{"formula": "Na3FeO4", "sg": "I4/mmm", "xc": "MACE-MPA-0 (machine-learned potential)", "remark": "not the ground state", "elastic stiffness constant C11 [GPa]": 110.1, "elastic stiffness constant C12 [GPa]": 44.11, "elastic stiffness constant C13 [GPa]": 1.91, "elastic stiffness constant C33 [GPa]": 41.60, "elastic stiffness constant C44 [GPa]": -6.59}